{"formula": "TaV₃Mn₄", "sg": "Pmmm", "xc": "DFT (r2SCAN)", "Ta 5d partial density of states at the Fermi level per eV per Ta atom": 0.55, "V 3d partial density of states at the Fermi level per eV per V atom": 0.40, "Mn 3d partial density of states at the Fermi level per eV per Mn atom": 0.49}
{"formula": "Hf4InGaC2", "sg": "P-6m2", "xc": "DFT (r2SCAN)", "average Bader charge of Hf [e]": 1.65, "average Bader charge of In [e]": -0.94, "average Bader charge of Ga [e]": -1.09, "average Bader charge of C [e]": -2.29}
{"formula": "Ti3TaIn2", "sg": "P4/mmm", "xc": "DFT (r2SCAN)", "Ti 3d partial density of states at the Fermi level per eV per Ti atom": 0.56, "Ta 5d partial density of states at the Fermi level per eV per Ta atom": 0.46, "In 5s partial density of states at the Fermi level per eV per In atom": 0.006, "In 5p partial density of states at the Fermi level per eV per In atom": 0.11}
{"formula": "KTcCl₅", "sg": "P1̄", "xc": "r²SCAN+rVV10", "V_zz at the K nucleus [×10²¹ V/m²]": 0.91, "K-site field-gradient asymmetry parameter": 0.47, "K NQCC (absolute value) [MHz]": 1.32, "highest zero-field quadrupole resonance frequency of the K nuclei [MHz]": 0.685}
{"formula": "CeCl₃·7H₂O", "sg": "P1̄", "xc": "hybrid DFT (HSE06)", "computed E_gap [eV]": 4.76}
{"formula": "ScHfSnC", "sg": "P3̄m1", "xc": "DFT (r2SCAN)", "Sc–C nearest-neighbor distance [Å]": 2.28, "Hf–C nearest-neighbor distance [Å]": 2.29, "Hf–Sn nearest-neighbor distance [Å]": 3.07}
{"formula": "Fe2TaGa", "sg": "Fm-3m", "xc": "DFT (r2SCAN)", "magnetic moment [μB/atom]": 0.00}
{"formula": "chalcopyrite AgGaSe₂", "xc": "DFT (r2SCAN)", "V_zz at the Se nucleus [×10²¹ V/m²]": -18.8, "Se-site field-gradient asymmetry parameter": 0.79}
{"formula": "Na3SeF", "sg": "Pm-3m", "xc": "DFT (r2SCAN)", "average Bader charge of Na [e]": 0.85, "average Bader charge of Se [e]": -1.64, "average Bader charge of F [e]": -0.92}
{"formula": "CaZnGa", "sg": "P6₃/mmc", "xc": "DFT (r2SCAN)", "Ca 3d partial density of states at the Fermi level per eV per Ca atom": 0.38, "Zn 3d partial density of states at the Fermi level per eV per Zn atom": 0.013, "Ga 4s partial density of states at the Fermi level per eV per Ga atom": 0.012, "Ga 4p partial density of states at the Fermi level per eV per Ga atom": 0.64}
{"formula": "Co₁₃Ni₃", "sg": "Amm2", "xc": "DFT (r2SCAN)", "J_s [T]": 1.74, "DOS spin polarization at E_F [%]": -65}
{"formula": "Cu₂Au₈Al", "sg": "C2/m", "xc": "DFT (r2SCAN)", "reflectivity for light of wavelength 450 nm [%]": 48, "reflectivity for light of wavelength 550 nm [%]": 64, "reflectivity for light of wavelength 633 nm [%]": 78, "reflectivity for light of wavelength 650 nm [%]": 80}